Compound & Theory & Remark & Result \\
\hline
adsorbed SiH$_{3}$SiH$_{2}$SiH$_{2}$ on Sc–Si-terminated ScSi(010) (lattice constants ordered c < a < b) & rev-vdW-DF2 & an adsorbate has partly split & ΔΦ upon adsorption (1 adsorbate per 1.16 nm²) 0.91 eV \\
adsorbed CH$_{2}$C on Si/Ti-terminated Ti$_{5}$Si$_{3}$(0001) & rev-vdW-DF2 & the program warned about an electronic state; an adsorbed atom has sunk below the surface & ΔΦ upon adsorption (1 adsorbate per 1.44 nm²) -0.19 eV; maximum harmonic vibrational wavenumber of the adsorbate 2639 cm^-1 \\